DFT-PBEsol run on Sc2Co5GaB2 (P4/mbm), (201) surface, no spin finished: vacuum work function = 4.23 eV
r2SCAN+rVV10 run on Laves phase CsBi2 (Fd-3m), (111) surface finished: vacuum work function = 2.34 eV
RPBE run on Ni3RhSi4 (#11), (001) face, spin polarization neglected finished: vacuum work function = 4.38 eV
DFT (r2SCAN) run on hcp Os, (0001) face finished: vacuum work function = 5.34 eV; vs measured: work function 5.59 eV (single crystal, (0001) face)
DFT (r2SCAN) run on LaScCu4 (#191), (20-23) face finished: vacuum work function = 3.33 eV
DFT (LDA) run on Ti2Si (#140), (112) face finished: vacuum work function = 3.96 eV
DFT (r2SCAN) run on NbReSi (#189), (10-11) face finished: vacuum work function = 4.12 eV
DFT (r2SCAN) run on Mn5Co6Si (#71), (123) face finished: vacuum work function = 4.47 eV
DFT (r2SCAN) run on Zr4GaN2 (#194), (10-11) face finished: vacuum work function = 3.59 eV
DFT (r2SCAN) run on HfZrIr (Pnma), (010) surface finished: vacuum work function = 3.99 eV
DFT (r2SCAN) run on Zr2SbP (#194), (10-10) face finished: vacuum work function = 4.20 eV
DFT (r2SCAN) run on Ca2Pd3Cu (R-3m), (11-23) surface finished: vacuum work function = 3.40 eV
DFT (r2SCAN) run on Ti2TaC3 (Immm), (103) surface finished: vacuum work function = 3.87 eV
DFT (r2SCAN) run on Sc4Se3S2 (C2/m), (001) surface finished: vacuum work function = 3.91 eV
DFT-PBEsol run on TiVC (I-42d), (310) surface finished: vacuum work function = 4.11 eV
DFT (r2SCAN) run on Mn5Co6Al (Cmmm), (132) surface finished: vacuum work function = 4.45 eV
r2SCAN+rVV10 run on Ir3Se8 (#148), (11-20) face finished: vacuum work function = 5.26 eV
DFT (r2SCAN) run on CsCl-type TiRe, (211) face finished: vacuum work function = 4.11 eV
DFT (r2SCAN) run on Li12Ag6In (#148), (0001) face finished: vacuum work function = 3.55 eV
DFT (r2SCAN) run on Ca2Cu3Ge5 (#72), (021) face finished: vacuum work function = 4.03 eV
DFT (r2SCAN) run on FeCo4Al (#156), (11-20) face finished: vacuum work function = 4.87 eV
r2SCAN+rVV10 run on Y2SiTe (#166), (10-14) face finished: vacuum work function = 3.99 eV
DFT (r2SCAN) run on TiPt2Cu (I4/mmm), (110) surface finished: vacuum work function = 4.52 eV
DFT (r2SCAN) run on Y5Pt2 (C2/c), (11-1) surface finished: vacuum work function = 3.02 eV
r2SCAN+rVV10 run on BaY2O2 (#139), (105) face finished: vacuum work function = 2.69 eV
DFT (r2SCAN) run on CeRh3B2 (#191), (10-11) face finished: vacuum work function = 3.60 eV
DFT (r2SCAN) run on NdPd2Si (#62), (211) face finished: vacuum work function = 3.72 eV
DFT (r2SCAN) run on Hf2TcRu (#225), (110) face finished: vacuum work function = 4.36 eV
DFT-PBEsol run on Hf2Ge (I4/mcm), (312) surface finished: vacuum work function = 3.92 eV
r2SCAN+rVV10 run on Sc5O7 (#12), (10-1) face finished: vacuum work function = 2.29 eV
DFT (r2SCAN) run on Co2RuSn (Fm-3m), (110) surface finished: vacuum work function = 4.77 eV
DFT (r2SCAN) run on MgCuAg2 (#139), (112) face finished: vacuum work function = 4.32 eV